{"compound": "m-hafnium dioxide", "system": "O_i center, charge -2", "method": "r2SCAN", "remark": "such values missed their lab check, which had only other elements; the frozen core may make Hf's shifts 10 to 20% too large", "initial-state Hf 4f core-level binding-energy shift relative to the perfect crystal (single atom 2.1 Å from the defect center, lower value of the 2 inequivalent sites at that distance) [eV]": -0.57, "Hf 4f BE(defective) − BE(pristine), initial state only, single atom, higher-valued of 2 kinds of site at 2.1 Å from the defect centre [eV]": -0.30, "initial-state ΔBE(Hf 4f) vs. defect-free crystal (single atom at r = 2.2 Å from defect center) [eV]": -0.49, "initial-state ΔBE(Hf 4f) vs. defect-free crystal (single atom at r = 3.2 Å from defect center) [eV]": -0.34, "initial-state Hf 4f core-level binding-energy shift relative to the perfect crystal (single atom 3.3 Å from the defect center, lower value of the 2 inequivalent sites at that distance) [eV]": -0.39, "Hf 4f BE(defective) − BE(pristine), initial state only, single atom, higher-valued of 2 kinds of site at 3.3 Å from the defect centre [eV]": -0.29}